DFT results

ωB97M-V/SMD//B3LYP-D4 run on oxidation of the Ge–Si bond in the SiGe cluster model Ge(OH)3-SiH3 by HO2⁻ in water, 3 extra explicit H2O, [etchant] = 1 M, multistep oxidation pathway (remark: this method missed its lab check) finished: Gibbs energy of the reactant complex relative to the separated reactants (25 °C) = -0.7 kJ/mol, Gibbs energy of the first transition state relative to the separated reactants (Si-O forms, 25 °C) = 13.6 kJ/mol, Gibbs energy of the first intermediate relative to the separated reactants (with the bond whole, 25 °C) = -2.6 kJ/mol, Gibbs energy of the second transition state relative to the separated reactants (Ge-Si breaks, 25 °C) = 3.9 kJ/mol, Gibbs energy of the second intermediate relative to the separated reactants (with the bond broken and nothing in its place, 25 °C) = -58.7 kJ/mol, Gibbs energy of the third transition state relative to the separated reactants (Si-O forms and H transfer, 25 °C) = -22.6 kJ/mol
PBE0-D3(BJ)/SMD//B3LYP-D4 run on NH3-assisted hydrolysis of the Si-Br bond of Si(SiH3)3-Br (cluster model of halogen-etched Si) in water, reactants plus 3 explicit H2O, etchant conc. 1 M, direct non-adduct route (remark: this method missed its lab check) finished: Gibbs energy of the reactant complex relative to the separated reactants (25 °C) = 31.9 kJ/mol, Gibbs energy of the product complex relative to the separated reactants (25 °C) = -46.8 kJ/mol
ωB97M-V/SMD//B3LYP-D4 run on aqueous cleavage of the As-O bond of As(OH)2-OAs(OH)2 (a cluster model of the native oxide of a III-V compound of As) by water, extra explicit H2O: 3, medium: pure water, mechanism: associative (remark: this method missed its lab check) finished: Gibbs energy of the reactant complex relative to the separated reactants (25 °C) = 15.6 kJ/mol, Gibbs energy of the intermediate relative to the separated reactants (adduct, 25 °C) = 83.0 kJ/mol, Gibbs energy of the product complex relative to the separated reactants (25 °C) = 11.7 kJ/mol
r2SCAN-D4/SMD//B3LYP-D4 run on oxidation of the Si–Si bond in the silicon cluster model Si(OH)3-SiH3 by HO2⁻ in aqueous solution, multi-step oxidation in 1 M etchant, no added explicit water molecules (remark: this method missed its lab check; with so few waters the separated reactants lie too high, so the etchant seems too reactive) finished: Gibbs energy of the reactant complex relative to the separated reactants (25 °C) = -42.3 kJ/mol, Gibbs energy of the first transition state relative to the separated reactants (Si-O forms and H transfer, 25 °C) = -7.6 kJ/mol, Gibbs energy of the intermediate relative to the separated reactants (adduct, 25 °C) = -40.9 kJ/mol, Gibbs energy of the second transition state relative to the separated reactants (Si-O forms, Si-Si breaks, O-O breaks and H transfer, 25 °C) = -49.4 kJ/mol, Gibbs energy of the product complex relative to the separated reactants (25 °C) = -570.2 kJ/mol
ωB97M-V/SMD//B3LYP-D4 run on reaction of water with Si(OH)3–CH2SiH3 (model compound for SiC or SiCO) that cleaves the Si–C linkage in aqueous solution, no further explicit waters, etchant at 1 mol/L, direct path with no adduct (remark: this method missed its lab check) finished: Gibbs energy of the reactant complex relative to the separated reactants (25 °C) = 8.7 kJ/mol, Gibbs energy of the transition state relative to the separated reactants (Si-O forms, Si-C breaks and H transfer, 25 °C) = 205.9 kJ/mol, Gibbs energy of the product complex relative to the separated reactants (25 °C) = -66.8 kJ/mol
PBE0-D3(BJ)/SMD//B3LYP-D4 run on acidic Si–N hydrolysis (cluster: Si(NH2)3-NHCH3, model for: SiCN, etchant: aq. H3O⁺), associative attack at 1 molar etchant, with 3 more water molecules included explicitly (remark: this method missed its lab check) finished: Gibbs energy of the reactant complex relative to the separated reactants (25 °C) = -43.1 kJ/mol, Gibbs energy of the first transition state relative to the separated reactants (Si-O forms, 25 °C) = -12.8 kJ/mol, Gibbs energy of the first intermediate relative to the separated reactants (adduct, 25 °C) = -27.1 kJ/mol, Gibbs energy of the second transition state relative to the separated reactants (3 H transfers, 25 °C) = -20.8 kJ/mol, Gibbs energy of the second intermediate relative to the separated reactants (adduct, 25 °C) = -97.4 kJ/mol, Gibbs energy of the third transition state relative to the separated reactants (Si-N breaks, 25 °C) = -56.7 kJ/mol
PBE0-D3(BJ)/SMD//B3LYP-D4 run on the aqueous cleavage of the Mo-O bond of MoO2(OH)-OMoO2OH (a cluster model of MoO3) by HBr, 3 further explicit waters, etchant at 1 mol/L, its parts already together, a path on which the metal first binds the new group (remark: this method missed its lab check; includes the metal's uptake of water; the metal may hold too few waters; forms with a further bridge, which can be much lower, were left out) finished: Gibbs energy of the reactant complex relative to the separated reactants (25 °C) = -8.4 kJ/mol, Gibbs energy of the first transition state relative to the separated reactants (Mo-Br forms, 25 °C) = 17.3 kJ/mol, Gibbs energy of the intermediate relative to the separated reactants (with the bond whole and a new group other than water on the metal, 25 °C) = 12.8 kJ/mol, Gibbs energy of the product complex relative to the separated reactants (25 °C) = 12.9 kJ/mol
PBE0-D3(BJ)/SMD//B3LYP-D4 run on etch reaction in which HF in water breaks the Zn-O bond of Zn(OH)(H2O)2-OSn(OH)3 (a cluster mimicking IGZO, ITO or another oxide of In, Ga, Zn or Sn), pathway with the entering group first bound to the metal, at 1 M etchant with 3 more explicit waters (remark: this method missed its lab check; includes the metal's uptake of water; the metal may hold too few waters; forms with a further bridge, which can be much lower, were left out) finished: Gibbs energy of the reactant complex relative to the separated reactants (25 °C) = -92.3 kJ/mol, Gibbs energy of the first transition state relative to the separated reactants (Zn-F forms, 25 °C) = -71.8 kJ/mol, Gibbs energy of the intermediate relative to the separated reactants (with the bond whole and a new group other than water on the metal, 25 °C) = -98.2 kJ/mol, Gibbs energy of the second transition state relative to the separated reactants (Zn-O breaks, 25 °C) = -56.8 kJ/mol, Gibbs energy of the product complex relative to the separated reactants (25 °C) = -84.1 kJ/mol
ωB97M-V/C-PCM//B3LYP-D4 run on Si–O bond cleavage in Si(OH)F2-OSiH3 (a cluster model of SiO2) by H2F3⁻ in aqueous solution, associative attack at 1 molar etchant, with 3 more water molecules included explicitly (remark: this method missed its lab check) finished: Gibbs energy of the reactant complex relative to the separated reactants (25 °C) = 28.0 kJ/mol, Gibbs energy of the first transition state relative to the separated reactants (Si-F forms and 2 H transfers, 25 °C) = 31.7 kJ/mol, Gibbs energy of the first intermediate relative to the separated reactants (adduct, 25 °C) = 12.0 kJ/mol, Gibbs energy of the second transition state relative to the separated reactants (H transfer, 25 °C) = 15.4 kJ/mol, Gibbs energy of the second intermediate relative to the separated reactants (adduct, 25 °C) = 10.6 kJ/mol, Gibbs energy of the third transition state relative to the separated reactants (Si-F forms and H transfer, 25 °C) = 25.5 kJ/mol
ωB97M-V/SMD//B3LYP-D4 run on aqueous oxidation of the Ge-Ge bond of GeH3-GeH3 (a cluster model of germanium) by peracetic acid, one-step oxidation, [etchant] = 1 M, 3 extra explicit H2O (remark: this method missed its lab check) finished: Gibbs energy of the reactant complex relative to the separated reactants (25 °C) = 23.0 kJ/mol, Gibbs energy of the product complex relative to the separated reactants (25 °C) = -334.4 kJ/mol
r2SCAN-D4/SMD//B3LYP-D4 run on Si–N bond cleavage in Si(NH2)3-NHCH3 (a cluster model of SiCN) by HF together with H3O⁺ in aqueous solution, extra explicit H2O: 3, etchant: 1 mol/L, preassociated, mechanism: associative (remark: this method missed its lab check) finished: Gibbs energy of the reactant complex relative to the separated reactants (25 °C) = -58.6 kJ/mol, Gibbs energy of the first transition state relative to the separated reactants (Si-O forms, 25 °C) = -38.0 kJ/mol, Gibbs energy of the first intermediate relative to the separated reactants (adduct, 25 °C) = -87.8 kJ/mol, Gibbs energy of the second transition state relative to the separated reactants (3 H transfers, 25 °C) = -81.1 kJ/mol, Gibbs energy of the second intermediate relative to the separated reactants (adduct, 25 °C) = -106.4 kJ/mol, Gibbs energy of the third transition state relative to the separated reactants (2 H transfers, 25 °C) = -106.2 kJ/mol
ωB97M-V/SMD//B3LYP-D4 run on reaction of NH2OH, via its O atom, with the ZrO2 cluster model Zr(OH)3-OZr(OH)3 that breaks the Zr–O bond in aqueous solution, reactants plus 3 explicit H2O, etchant conc. 1 M, direct non-adduct route (remark: this method missed its lab check; includes the metal's uptake of water; the metal may hold too few waters; forms with a further bridge, which can be much lower, were left out) finished: Gibbs energy of the reactant complex relative to the separated reactants (25 °C) = -82.3 kJ/mol, Gibbs energy of the transition state relative to the separated reactants (Zr-O forms and Zr-O breaks, 25 °C) = -31.3 kJ/mol, Gibbs energy of the product complex relative to the separated reactants (25 °C) = -44.6 kJ/mol